DFT results

Crystal & Space group & Functional & N(E$_F$) including spin-orbit coupling [per eV per atom] \\
\hline
Nb$_2$TaTe$_6$ & C2/m & r2SCAN+rVV10 & 0.50 \\